DFT results

DFT (PBEsol) gives the neutral point defect V_O (next to 2 Ru) in LiBa3Ru2O9 (P-3m1) (30-atom simulation cell) a mean density of states in a window of roughly ±0.4 eV centred on EF of 0.600 states/eV per atom. r2SCAN meta-GGA gives LaZnHfAs3 (P21/m) a mean density of states in a window of roughly ±0.4 eV centred on EF of 0.113 states/eV per atom. DFT (PBEsol) predicts that the neutral point defect V_Sc in ScMn2Al5 (I4/mmm) (32-atom simulation cell) has a mean density of states in a window of roughly ±0.4 eV centred on EF of 0.522 states/eV per atom, a DOS spin polarization near EF of -19.64 %, a total magnetization of the cell of 16.85 μB and a maximum local spin moment of 2.200 μB. DFT (PBEsol) gives the neutral point defect H_i in IrCo6Ni (P-6m2) (24-atom simulation cell) a mean density of states in a window of roughly ±0.4 eV centred on EF of 1.053 states/eV per atom, a DOS spin polarization near EF of -24.83 %, a total magnetization of the cell of 31.04 μB and a maximum local spin moment of 1.633 μB. DFT-LDA gives the neutral point defect Ga_Se in TlSe-type In0.5Ga0.5Se (32-atom simulation cell) a mean density of states in a window of roughly ±0.4 eV centred on EF of 0.133 states/eV per atom. HSE06 hybrid DFT gives a neutral As vacancy in Y6As2PS3 (P-1) (36-atom cell) a mean density of states in a window of roughly ±0.4 eV centred on EF of 0.292 states/eV per atom. TM predicts that Pt2AuCu5 (I4/mmm) has a mean density of states in a window of roughly ±0.4 eV centred on EF of 0.431 states/eV per atom. SOGGA gives the point defect Cl_N in Mn6CN2 (P-31m) (site fraction 1/6) a mean density of states in a window of roughly ±0.4 eV centred on EF of 0.839 states/eV per atom, a DOS spin polarization near EF of 12.50 %, a total magnetization of the cell of 41.76 μB and a maximum local spin moment of 2.542 μB. DFT (PBEsol) gives UVMoO6 (Cm) (remark: doubtful) a mean density of states in a window of roughly ±0.4 eV centred on EF of 0.892 states/eV per atom and a DOS spin polarization near EF of 77.67 %. HISS gives the point defect Mg_W in WRh3 (P63/mmc) (site fraction 1/6) a mean density of states in a window of roughly ±0.4 eV centred on EF of 0.466 states/eV per atom. r2SCAN meta-GGA predicts that the point defect Co_Cu in CuHfP2 (P4/nmm) (site fraction 1/8) has a mean density of states in a window of roughly ±0.4 eV centred on EF of 0.275 states/eV per atom. BEEF-vdW predicts that Mo2C (P-31m) has a mean density of states in a window of roughly ±0.4 eV centred on EF of 0.678 states/eV per atom. HSE06 hybrid DFT predicts that CuAgHfP2 (Cm) has a mean density of states in a window of roughly ±0.4 eV centred on EF of 0.071 states/eV per atom. r2SCAN meta-GGA gives Sc3RuAg2 (P4/mmm) a mean density of states in a window of roughly ±0.4 eV centred on EF of 0.642 states/eV per atom. r2SCAN+rVV10 gives the point defect Mn_Nb in Nb3Rh (Pm-3n) (site fraction 1/24) a mean density of states in a window of roughly ±0.4 eV centred on EF of 0.796 states/eV per atom, a DOS spin polarization near EF of 2.76 % and a maximum local spin moment of 3.437 μB. rVV10 predicts that HfTaSeS3 (Pm) has a mean density of states in a window of roughly ±0.4 eV centred on EF of 0.392 states/eV per atom. r2SCAN+SOC gives the point defect Na_Sr in ordered Sr0.125Ca0.875 (Fm-3m) (site fraction 1/4) a mean density of states in a window of roughly ±0.4 eV centred on EF of 1.082 states/eV per atom. HSE06 hybrid DFT predicts that a neutral Se interstitial in La5GeSe4 (I4/m) (30-atom cell) has a mean density of states in a window of roughly ±0.4 eV centred on EF of 0.341 states/eV per atom. DFT (PBEsol) gives the neutral point defect Pd_Au (next to 4 Au and 8 Pd) in Pd3Au4 (Immm) (35-atom simulation cell) a mean density of states in a window of roughly ±0.4 eV centred on EF of 0.821 states/eV per atom. DFT (PBEsol) predicts that the neutral point defect H_i in Co9B2Ge4 (I-42m) (30-atom simulation cell) has a mean density of states in a window of roughly ±0.4 eV centred on EF of 0.876 states/eV per atom, a DOS spin polarization near EF of -12.43 %, a total magnetization of the cell of 5.082 μB and a maximum local spin moment of 0.383 μB. r2SCAN+SOC predicts that the neutral point defect V_Hf in HfZrSnN (P-6m2) (32-atom simulation cell) has a mean density of states in a window of roughly ±0.4 eV centred on EF of 0.389 states/eV per atom. optB88-vdW gives LaRh6Ge4 (P-6m2) a mean density of states in a window of roughly ±0.4 eV centred on EF of 0.417 states/eV per atom. DFT (PBEsol) gives Cr substituting for Fe in L12 Fe3Pt (Pm-3m) (1 in 24) (remark: doubtful) a mean density of states in a window of roughly ±0.4 eV centred on EF of 1.188 states/eV per atom, a DOS spin polarization near EF of -23.63 %, a total magnetization of the cell of 57.58 μB and a maximum local spin moment of 2.648 μB. r2SCAN meta-GGA gives AuCu6Sn5 (Pm) a mean density of states in a window of roughly ±0.4 eV centred on EF of 0.348 states/eV per atom.